Compound  Space group  Case  experiment  Method  Calculated lowest direct bandgap [eV]
Nb2O5  P21/m  -1.2% uniaxial strain along [100]  unstrained Nb2O5 (orthorhombic, Pbam): band gap = 3.5 eV  HSE06@PBE  4.811